First-principles data

Within r2SCAN, a Ga atom (bonded to 4 O; 2.31 Å from the defect) at interstitial H (charge +1; as a hydroxyl; nearest metals Ga at 2.3 Å, In at 2.4 Å, Ga at 2.5 Å, In at 2.7 Å and Ga at 2.8 Å) in a-InGaO (In:Ga = 1:5) (remark: not checked against measurements; a learned potential made the glass; without the cell's charged background, about 0.2 eV higher per unit of positive charge; with the core hole its sign may differ) is found to have a Ga 1s binding energy shift in the initial-state approximation, relative to the Ga mean in the pristine film of 0.30 eV and an initial-state Ga 1s core-level binding energy shift relative to the same atom in the defect-free structure of 0.38 eV.

The (B_Ga + Mn_Ga) complex in alpha-GaN (most stable geometry for each charge state) was studied in HSE06 (remark: not checked against measurements), where its lowest diagonal component of the elastic dipole tensor in its principal axes, for charge state -1 and a Fermi level at the valence band edge (positive if it swells the crystal) equals -13.5 eV, its intermediate principal value of the elastic dipole tensor (positive = expansive) for charge state -1, Fermi level at the VBM equals -10.7 eV and its largest elastic dipole eigenvalue at charge -1, Fermi energy at the valence-band maximum (positive if the lattice expands) equals -10.2 eV.

An O atom (bonded to H and C, and to Al of the surface) of intact adsorbed hexafluoroacetylacetone (enol) on bare Al(111) slab (adsorbed at an areal density of 0.91/nm²) was studied in r²SCAN ΔSCF on r²SCAN+rVV10 geometries (remark: not checked against measurements), where its core-level O 1s binding-energy shift (relative to O bonded to H and C in gaseous Hhfac, after adding the adsorbate-free surface's work function) equals -2.51 eV, its initial-state part of the O 1s shift (relative to O bonded to H and C in gaseous Hhfac, after adding the adsorbate-free surface's work function) equals 0.00 eV and its final-state (screening) part of the O 1s shift (relative to O bonded to H and C in gaseous Hhfac, after adding the adsorbate-free surface's work function) equals -2.51 eV.

CH3CH(CH3)NC(CH3)NC(CH3)CH3 on Al/Cu-terminated θ-CuAl2(101) was studied in r²SCAN+rVV10//rev-vdW-DF2 (remark: the same calculation in rev-vdW-DF2 missed its lab check on binding energies), where its harmonic free energy of adsorption at 10 Pa and 200 °C equals -0.96 eV, its harmonic free energy of adsorption at 10 Pa and 300 °C equals -0.63 eV and its harmonic free energy of adsorption at 10 Pa and 400 °C equals -0.30 eV.

Si diffusion along the Σ11 (113)[1-10] symmetric tilt grain boundary in fcc Cu was studied in RPBE (remark: the same calculation in r2SCAN missed its lab check), where its relative energy of substitutional Si, referenced to the most stable Si state there equals 0.00 eV, its relative energy of the substitutional Si–vacancy pair on Cu sites, referenced to the most stable Si state there equals 0.76 eV and its relative energy of the Si interstitial or interstitialcy, referenced to the most stable Si state there equals 1.12 eV.

Within r²SCAN+rVV10//rev-vdW-DF2, SiH3SiHSiH3 adsorbed on Si-terminated IrSi(011) (axes b < a < c) precovered with 5.1 F per nm² (1.57 nm² cell) (remark: the same calculation in rev-vdW-DF2 missed its lab check on clean surfaces; a bond is so stretched that an adsorbate may be little more than its pieces; an adsorbed state may be short-lived; an adsorbate has partly split) is found to have an adsorption energy difference from the bare surface (positive if weaker) of -0.09 eV.

the second transition state in the aqueous cleavage of the Si-O bond of Si-OH at a corner of the cage Si4O6, whose other corners bear H (a cluster model of SiO2) by water (3 further explicit waters, in pure water, associative path; at this point: H transfer) was studied in B3LYP-D4/C-PCM, where its Si-O bond distance (bond to the leaving group) equals 1.673 Å and its imaginary frequency magnitude equals 397 cm^-1.

The reaction Sn(CO)* + 4 F* → Sn vacancy + SnF4(CO)(g) at a top Sn atom (originally bonded to 6 F) on SnF4 (001) surface (1.65 nm² supercell) was studied in rev-vdW-DF2//r²SCAN+rVV10 (remark: not checked against measurements; a state may be metastable), where its etch product desorption energy equals 3.02 eV.

Within r2SCAN, substitutional magnesium (Mg_Ga) near the interface in an amorphous Al2O3-on-InGa3Zn2O8 stack, both layers amorphous (layer: amorphous InGa3Zn2O8, distance from interface 1: 0.3 Å, bonded atoms: 4 O) (remark: one site in one model; shallow levels aren't counted) is found to have a q(E_F = E_VBM), a-InGa3Zn2O8 of 0.00 e and a stable charge state with the Fermi level at the conduction band minimum of a-InGa3Zn2O8 of -1 e.

Within HSE06 ΔSCF, a Si atom (bonded to 3 Si at 2.33 to 2.36 Å; 2.2 Å from the defect's centre; 2.9 Å into the Si from the interface) at a Si vacancy (charge -1; spin moment 1 μB; 2.9 Å into the Si from the interface) in a stack of (110)Si/SiO2 structure (remark: atoms' shifts narrowly missed their lab check; one small model of the interface; the mean of any spin-split line; includes a move of the unpaired electrons, which photoemission may not show; the frozen core made Si's shifts 12% too large in test molecules) is found to have a Si 2p core-level binding-energy shift ΔE_B from the average peak position inside the pristine silicon of -1.13 eV.

An H atom (neighbours Zn at 1.66 Å (which has 3 O), In at 2.01 Å (3 O); nearest O at 2.53 and 2.56 Å) at an O vacancy holding one H (charge -1; as H on metal; the missing O was bonded to 1 In and 3 Zn; nearest metals In at 1.5 Å, Zn at 1.8 Å, Zn at 1.9 Å, Zn at 2.2 Å and In at 3.3 Å) in a-InZnO (In:Zn = 1:3) was studied in LAK on r²SCAN geometries (remark: such values missed their lab check, which had only other elements; a learned potential made the glass; it may ionize in a larger cell; metals trap two of the electrons, and in HSE06 such forms are almost never as stable as charge +1), where its ²H NMR quadrupolar coupling parameter C_Q equals 0.055 MHz and its electric field gradient asymmetry parameter equals 0.25.

The reaction SnCl2(g) + H* → SnHCl2* (insertion in a surface bond) at a surface Ge atom on H/Ge(001)-(2×1) (2.56 nm² supercell) was studied in RPBE//r²SCAN+rVV10 (remark: not checked against measurements; a lower path may exist), where its forward reaction barrier from the adsorbed state equals 1.21 eV, its transition state energy with respect to the isolated reactants equals 1.47 eV, its E_a,rev equals 1.37 eV and its overall barrier height, largest energy difference between any state and a later, higher one equals 1.47 eV.